First-principles data

We ran r²SCAN on a Cl_i center in luzonite AlGa3As4 (atomically ordered alloy) and found that its net atomic charge of Cl from Bader analysis, defect charge state +1 is -0.73 e and its net atomic charge of Cl from Bader analysis, defect charge state -1 is -0.88 e.